An In antisite on the P site (InP) in InP (net spin 0 μB at charge +4 and 1 μB at charge +3) was studied in HISS (remark: one charge is never the lowest (negative U); this method missed its lab check), where its charge-state transition level (+4/+3) referenced to the VBM equals 0.47 eV and its charge-state transition level (+4/+3) under the CBM equals 1.25 eV.